DFT results

| compound | space group | method | result |
|---|---|---|---|
| triclinic Zr2NpK3Te6 | P-1 | r²SCAN+rVV10 | Fermi-level density of states g(E_F) in the presence of SOC 0.29 per eV per atom |
| PtIr5S8 | F-43m | r2SCAN | Fermi-level density of states g(E_F) in the presence of SOC 0.53 per eV per atom; cohesive energy per atom with spin-orbit coupling (SOC) 4.70 eV atom⁻¹ |